Computed values

double perovskite Ba2MgWO6 (Fm-3m) | DD-r2SCANH with spin-orbit coupling | excess of the least direct gap over the band gap by DD-r2SCANH: 0.06 eV
Cd3SnSF6 (R3m) | DD-r2SCANH with spin-orbit coupling | excess of the least direct gap over the band gap by DD-r2SCANH: 0.00 eV
Bi2Cd3OF10 (C2) | DD-r2SCANH with spin-orbit coupling | excess of the least direct gap over the band gap by DD-r2SCANH: 0.00 eV
SrCa2GeS4 (P2_1/c) | DD-r2SCANH with spin-orbit coupling | excess of the least direct gap over the band gap by DD-r2SCANH: 0.00 eV
Tl4CdO3 (R-3m) | DD-r2SCANH with spin-orbit coupling | excess of the least direct gap over the band gap by DD-r2SCANH: 0.08 eV
InCrNbO7 (Pca2_1) | DD-r2SCANH with spin-orbit coupling | excess of the least direct gap over the band gap by DD-r2SCANH: 0.00 eV
tetragonal SrTiO3 | DD-r2SCANH with spin-orbit coupling | excess of the least direct gap over the band gap by DD-r2SCANH: 0.00 eV
rhombohedral LaAlO3 | DD-r2SCANH with spin-orbit coupling | excess of the least direct gap over the band gap by DD-r2SCANH: 0.02 eV